{"compound": "orthorhombic TaNb14Rh", "space_group": "Cmmm", "method": "DFT-r2SCAN", "formation enthalpy [eV atom⁻¹]": -0.08}
{"compound": "hexagonal Sc3AuAl3Ge2", "space_group": "P-62m", "method": "DFT-r2SCAN", "n(Sc 3d) per atom summed over filled states": 1.9, "occupied Sc 3d band center relative to the Fermi level [eV]": -2.32, "n(Au 5d) per atom summed over filled states": 9.5, "occupied Au 5d band center relative to the Fermi level [eV]": -6.69, "n(Al 3p) per atom summed over filled states": 2.4, "occupied Al 3p band center relative to the Fermi level [eV]": -4.33}